DFT results

MnTi2Ta17Nb4S16 in Pm, no. 6 was studied in LDA, where its atomic volume equals 17 Å3/atom.